Simulation summary

O vacancy with 2 added F atoms near the amorphous Al2O3/bixbyite In2O3(001) interface, 7.3 Å from interface 1, on the bixbyite In2O3 side
functional: HSE06
remark: one site in one model; not checked against measurements
binding energy (positive if bound) relative to 2 separate atoms of interstitial F 7.2 Å into the bixbyite In2O3 (Fermi level at the VBM of bixbyite In2O3): 4.07 eV
binding energy (positive if bound) relative to 2 separate atoms of interstitial F 7.2 Å into the bixbyite In2O3 (Fermi level at mid-gap of bixbyite In2O3): 4.07 eV